DFT results

Compound	Space group	System	Functional	Volume per atom [Å³ per atom]
AuCuY2	Fm-3m	-	HSE06	22.3
Ti4GePN2	P-6m2	-	PBEsol	12.2
Mo2SrBaO8	Pm	(100) plane strained biaxially by -1.6%	PET-OMAD-S (machine-learned potential)	16.0
Pt3Ti2	C2/m	-	MACE-MPA-0 (machine-learned potential)	15.6